| Compound | System | Method | Remark | T_min of the ALD window (scan range 50–400 °C) [°C] |
|---|---|---|---|---|
| thermal atomic layer deposition of Ru on Ru(10-15) using RuCp2 and O3 | doses: 10 Pa for 2 s then 100 Pa for 10 s, with 5 s purges | a mean-field microkinetic model on optB88-vdW//rev-vdW-DF2 (worse than guessing on published processes) | this model missed its lab check; every site acts as a step edge in the model; the precursor already loosens a ligand as it lands; the model has no sink for the precursor's carbon, so any that stays limits growth; saturation is unsure, as dense layers rebuild the surface | 200 |
| rhodium thermal ALD on the Rh(211) surface by alternating Rh(CH2CHCH2)(CO)2 and N2H4 pulses | doses: 10 Pa for 2 s then 100 Pa for 10 s, with 5 s purges | a mean-field microkinetic model on optB88-vdW//rev-vdW-DF2 (worse than guessing on published processes) | this model missed its lab check; every site acts as a step edge in the model; the precursor already loosens a ligand as it lands; the model has no sink for the precursor's carbon, so any that stays limits growth; the window has gaps | 250 |
| thermal ALD of Ir on Ir(111) from Ir(C2H4)2Cp, then O2, then CH3OH | doses: 10 Pa for 2 s then 100 Pa for 10 s then 100 Pa for 10 s, with 5 s purges | a mean-field microkinetic model on rev-vdW-DF2 (worse than guessing on published processes) | this model missed its lab check; the model has no sink for the precursor's carbon, so any that stays limits growth; rests on which adsorbates are assumed to crowd each other; the precursor may go on decomposing, so the real window may end far lower; the film may be impure; the window has gaps | 200 |
| thermal ALD of RhSi on Si-terminated MnP-type RhSi(011) (axes b < a < c) from Rh(CH2CHCH2)3, then Si3H8 | doses: 10 Pa for 2 s then 100 Pa for 10 s, with 5 s purges | a mean-field microkinetic model on RPBE//rev-vdW-DF2 (worse than guessing on published processes) | this model missed its lab check; growth from the precursor alone may be false; the precursor already loosens a ligand as it lands; the model has no sink for the precursor's carbon, so any that stays limits growth | 300 |